DFT results

When LaCoIn5 [P4/mmm] is calculated with r2SCAN, the mean atomic volume is 23.4 Å3/atom. We ran HSE06 on YH2Br [R-3m] and found that its calculated bandgap is 2.40 eV. We ran r2SCAN on PdP [P6<sub>3</sub>/mmc] and found that its net magnetization is 0.00 μB per atom. We ran r2SCAN on MgPd2Ag [P4/mmm] and found that its ΔE<sub>f</sub> is -0.43 eV per atom.